Computed values

- thermal atomic layer deposition of PtSi from sequential PtCl2(CO)2 and SiH3CH3 pulses on the silicon-terminated PtSi(011) surface (lattice parameters b < a < c), doses: 10 Pa for 2 s then 100 Pa for 10 s, with 5 s purges: a mean-field microkinetic model on optB88-vdW//rev-vdW-DF2 (worse than guessing on published processes) (remark: this model missed its lab check; growth from the precursor alone may be false; the model has no sink for the precursor's carbon, so any that stays limits growth; some by-products' volatility is assumed; saturation is unsure, as dense layers rebuild the surface; no growth of PtSi, with solid C favoured; that may be false, as this functional puts deposition too far uphill; not yet steady) net Pt growth per cycle (200 °C) 0.00 atoms/nm², net Si growth per cycle (200 °C) 0.00 atoms/nm²